Crystal & Space group & Functional & Result & observed \\
\hline
ZnHfTeO6 & P321 & r2SCANh & calculated min. direct gap 4.57 eV; calculated electronic band gap E_g with SOC included 4.40 eV; ρ_calc 7.35 g cm⁻³; decomposition energy (negative if stable) 48 meV atom⁻¹ & - \\
Al₂Se₃ & Pna2₁, no. 33 & HSEsol & calculated min. direct gap 3.24 eV; ρ_calc 3.94 g cm⁻³; decomposition energy (negative if stable) 36 meV atom⁻¹ & Al2Se3 (wurtzite, P63mc): band gap 3.1 eV (298 K); Al2Se3 (α): density 3.91 g/cm³ \\
MgH₂ & P6₃/mmc, no. 194 & r2SCAN & calculated min. direct gap 4.07 eV & - \\
SrGaSnH & P3m1, no. 156 & HSE06 & calculated min. direct gap 1.17 eV; decomposition energy (negative if stable) -20 meV atom⁻¹ & - \\
isokite (CaMg(PO₄)F) & - & HSE06 & calculated min. direct gap 7.72 eV & - \\
Li₂C₂O₄ & Pnnm, no. 58 & HSE06 & calculated min. direct gap 5.86 eV; ρ_calc 1.95 g cm⁻³ & - \\
Sn₄GeTe₄Se & R3m, no. 160 & HSE06 & calculated min. direct gap 0.45 eV & - \\
Na₃BO₃ & Imm2, no. 44 & HSE06 & calculated min. direct gap 5.25 eV & - \\
K₂CuAlP₂ & P4₂/m, no. 84 & HSE06 & calculated min. direct gap 2.67 eV; ρ_calc 2.51 g cm⁻³; decomposition energy (negative if stable) 21 meV atom⁻¹ & - \\
WICl3 & Immm & HSEsol & calculated min. direct gap 1.17 eV; ρ_calc 5.01 g cm⁻³; decomposition energy (negative if stable) 31 meV atom⁻¹ & - \\
KSc2InTe4 & P2/m & HSEsol & calculated min. direct gap 0.81 eV; ρ_calc 5.12 g cm⁻³; decomposition energy (negative if stable) 15 meV atom⁻¹ & - \\
LiFe3O6 & R3 & r2SCAN+U & calculated min. direct gap 0.57 eV & - \\
Ag₂Pd₃O₄ & P6/mmm, no. 191 & HSE06 & calculated min. direct gap 2.17 eV; ρ_calc 5.47 g cm⁻³; decomposition energy (negative if stable) 129 meV atom⁻¹ & - \\
K₂Cd₂InP₃ & Amm2, no. 38 & HSEsol & calculated min. direct gap 1.25 eV; ρ_calc 3.42 g cm⁻³; decomposition energy (negative if stable) 132 meV atom⁻¹ & - \\
LiRuBrF₅ & P4/n, no. 85 & r2SCAN+rVV10 & calculated min. direct gap 1.30 eV & - \\
MgIn₂Te₄ & I4̄, no. 82 & HSE06 & calculated min. direct gap 1.85 eV & - \\
Hf2GeO6 & C2/c & HSE06 & calculated min. direct gap 5.73 eV; calculated electronic band gap E_g with SOC included 5.60 eV; ρ_calc 8.95 g cm⁻³; decomposition energy (negative if stable) 36 meV atom⁻¹ & - \\
NaZnSb & P6₃/mmc, no. 194 & HSEsol & calculated min. direct gap 1.49 eV; ρ_calc 4.57 g cm⁻³; decomposition energy (negative if stable) 17 meV atom⁻¹ & - \\
LiAl(PO4)(OH) & P-1 & HSE06 & calculated min. direct gap 8.05 eV & - \\
beta-NaFeO₂ & - & r2SCANh & calculated min. direct gap 4.10 eV; ρ_calc 3.43 g cm⁻³ & density 3.36 g/cm³ (β, orthorhombic, calculated from X-ray cell) \\
Sr₂CoO₂Cl₂ & I4/mmm, no. 139 & r2SCAN+U & calculated min. direct gap 2.99 eV & - \\
cubic RbClO4 & F-43m & HSE06 & calculated min. direct gap 7.24 eV & - \\
ZnSiAsP & I2₁2₁2₁, no. 24 & r2SCANh & calculated min. direct gap 1.95 eV; ρ_calc 4.12 g cm⁻³; decomposition energy (negative if stable) 8 meV atom⁻¹ & - \\
CaSc₂O₄ & Cmcm, no. 63 & HSE06 & calculated min. direct gap 4.69 eV & - \\